First-principles data

transition-state theory on rev-vdW-DF2//r2SCAN+rVV10 (no better than guessing on published processes) run on clean W(110) vs. amorphous SiO2 with 4.1 OH/nm², initial uptake of bis(diethylamino)silane after the inhibitor aniline (100 Pa; a layer with a one-molecule gap in each cell wherever it stays), precursor at 10 Pa (remark: this method missed its lab check on sticking probabilities; first steps on ideal surfaces, not a film's selectivity; one patch of a glass that a learned potential made; the reference surface relaxed to a lower form; the slab has a lower form; this approach missed its lab check on selectivity; uptake on W(110) may be too high) finished: log10 of the W(110)/SiO2 uptake rate ratio at 150 °C = 0.4, log10 of the W(110)/SiO2 uptake rate ratio at 250 °C = 1.7, log10 of the W(110)/SiO2 uptake rate ratio at 350 °C = 2.7